Computed values

According to DD-RSH-CAM, F at the P position in ordered InAs₀.₂₅P₀.₇₅ (space group No. 215) (chemically ordered alloy) has a transition level above valence band (+2/0) of 0.51 eV and a transition level below conduction band (+2/0) of 0.66 eV.
According to ωB97X-D3(BJ), the gas-phase abstraction Ir(MeCp)(chd) + CH3 → Ir(cyclo[CH2CHCHCHCHCH])(MeCp) + CH4 (chd: 1,3-cyclohexadiene) has a reaction entropy at 298 K and 1 bar of 0.2 J/(mol K) and a zero-point contribution to the reaction enthalpy of 1.7 kJ/mol.
At the r2SCAN level, a pair made of the H interstitial and the N vacancy in sinoite (disilicon dinitride oxide) (minimum-energy configuration at every charge state) (remark: not checked against measurements) shows a lowest principal value of the elastic dipole (positive if it expands the crystal) (charge -2, Fermi level at the valence band top) of -11.2 eV, a middle principal value of the elastic dipole (positive if it expands the crystal) (charge -2, Fermi level at the valence band top) of 11.0 eV and a highest principal value of the elastic dipole (positive if it expands the crystal) (charge -2, Fermi level at the valence band top) of 18.7 eV.
According to ωB97M-V//ωB97X-D3(BJ), the gas-phase reaction MoOCl4 + SiH3OH → MoO(OSiH3)Cl3 + HCl (second reactant: a molecular model of a lone silanol, in its smallest model; surface modeled: silica) has a Eckart tunneling factor at the highest transition state (100 °C) of 1.6, a Eckart tunneling factor at the highest transition state (200 °C) of 1.4, a Eckart tunneling factor at the highest transition state (300 °C) of 1.2 and a Eckart tunneling factor at the highest transition state (400 °C) of 1.2.
At the r2SCAN level, silicon (space group No. 227) (stretched along [111] with all other stress components relaxed to a constant 2 GPa hydrostatic tension, stress and strain in excess of their hydrostatic values) shows a transverse strain (along [1-10], at 15% tensile strain) of -1.2 %, a transverse strain (along [1-10], at 17.5% tensile strain) of -1.2 % and a transverse strain (along [1-10], at 20% tensile strain) of -1.3 %.
According to r²SCAN molecular dynamics, the recoil ejection of SiF2 from the surface of α-quartz SiO2(0001) with 9.7 geminal silanols per nm², then modified (OH replaced by F: 6.3 per nm²) (kick along the outward normal to the group SiF2 as a whole, which has 2 Si-O bonds to the surface and whose Si lies 1.28 Å below the highest atom, 1.44 nm² cell at 0 K) (remark: not checked against measurements) has an outward kinetic energy left to the SiF2O once it has escaped (estimated after a recoil of 18.75 eV) of 0.64 eV.
According to HSE06, a pair made of O at the As position and antisite As on the Ga sublattice in cubic gallium(III) arsenide (minimum-energy configuration at every charge state) has a lowest principal value of the elastic dipole (positive if it expands the crystal) (charge +1, Fermi level at the valence band top) of -14.0 eV, a middle principal value of the elastic dipole (positive if it expands the crystal) (charge +1, Fermi level at the valence band top) of -14.0 eV and a highest principal value of the elastic dipole (positive if it expands the crystal) (charge +1, Fermi level at the valence band top) of 5.8 eV.
At the ωB97M-V/C-PCM//B3LYP-D4 level, the aqueous oxidation of the Si-Si bond of SiH(GeH3)(SiH3)-SiH3 (a cluster model of SiGe) by peracetic acid (3 further explicit waters, etchant at 1 mol/L, one-step oxidation) (remark: this method missed its lab check) shows a Gibbs energy of the reactant complex relative to the separated reactants (25 °C) of 36.0 kJ/mol, a Gibbs energy of the transition state relative to the separated reactants (2 Si-O bonds form, Si-Si breaks, O-O breaks and 4 H transfers, 25 °C) of 127.9 kJ/mol and a Gibbs energy of the product complex relative to the separated reactants (25 °C) of -449.9 kJ/mol.
At the RPBE on rescaled r²SCAN geometries level, a free-standing (110) slab, 2.33 nm thick, of IrAl (space group No. 221) (11 ML thick) (remark: not checked against measurements) shows an excess energy over the bulk crystal (0 K) of 0.118 eV/atom and an excess energy per nominal surface area (0 K) of 1.60 J/m².
According to HSE06 on r²SCAN geometries, an O atom (bonded to 2 In, 1 Ga and 1 Zn; 3.44 Å from the defect) at an O vacancy (charge 0; the missing O was bonded to 1 In, 1 Ga and 1 Zn; nearest metals Ga at 1.7 Å, In at 1.8 Å, Zn at 2.5 Å, Zn at 3.3 Å and Zn at 3.5 Å) in amorphous In-Ga-Zn-O (In:Ga:Zn = 1:3:6) (remark: such values missed their lab check; a learned potential made the glass) has a quadrupole coupling C_Q of ¹⁷O of 6.01 MHz.
At the HSE06 on r²SCAN geometries level, a Ga atom (neighbours O at 1.84, 1.87, 1.87 and 1.89 Å; nearest metal Ga at 3.09 Å; 4.93 Å from the defect) at an O vacancy holding one H (charge 0; as H on metal; the missing O was bonded to 3 Ga; nearest metals Ga at 1.9 Å, Ga at 2.0 Å, Ga at 3.0 Å, Ga at 3.0 Å and Ga at 3.0 Å) in Ga₂O₃ with an amorphous structure (remark: a learned potential made the glass; this form is never the stable one in HSE06) shows a net s spin on the atom (in its PAW sphere) of 0.008 electrons, a net p spin on the atom (in its PAW sphere) of 0.005 electrons and a net d spin on the atom (in its PAW sphere) of 0.001 electrons.
According to RPBE ΔSCF on r²SCAN+rVV10 geometries, a Si atom (bonded to 2 H and 2 Cl, and to Si of the surface) of intact adsorbed SiH2Cl2 on clean (010) face of orthorhombic NiSi (Pnma, shortest axis b) (coverage = 0.89/nm2) (remark: its lab check passed, but had no case like this; the thin slab distorts; the surface is metastable, as it has a lower form; at best metastable, as a reacted form is lower) has a core-level Si 2p3/2 binding energy (from the Fermi level, calibrated to one measured line) of 100.59 eV and a core-level Si 2p3/2 binding-energy shift (relative to the substrate's own line) of 0.91 eV.
According to PBE0-D3(BJ)//ωB97X-D3(BJ), the vapor-phase ligand metathesis of GaF₃ with Zn(C₂H₅)₂ giving Ga(C₂H₅)F₂ and Zn(C₂H₅)F (remark: not checked against measurements) has a reaction enthalpy at 298 K of -60.8 kJ/mol.
At the transition-state theory on r²SCAN+rVV10 level, the reaction O-H* + MoOCl4 → O-MoOCl3* + HCl on TiN(111), with a full layer of O in the places of the next N, and H on one O in three (0.93 nm² cell, gas at 10 Pa) (remark: this method missed its lab check on sticking probabilities; a lower path may exist; includes a rearrangement of the surface; with estimated vibrations) shows a log10 of the net rate per site in s⁻¹, ignoring competing reactions (150 °C) of 4.2, a log10 of the net rate per site in s⁻¹, ignoring competing reactions (250 °C) of 4.2, a log10 of the net rate per site in s⁻¹, ignoring competing reactions (350 °C) of 4.1 and a log10 of the net rate per site in s⁻¹, ignoring competing reactions (450 °C) of 4.1.
According to ωB97M-V//ωB97X-D3(BJ), SiH₃Cl⁻(g) → SiH₂Cl⁻(g) + H(g) (remark: not checked against measurements; the ion is at best metastable) has a dissociation energy at 0 K of 1.64 eV.
At the CCSD(T)//ωB97X-D3(BJ) level, ion-pair production in the gas phase (e + Al(OH)₂ → Al(OH)⁺ + OH⁻ + e) (remark: not checked against measurements) shows a thermochemical threshold energy at 0 K of 10.55 eV.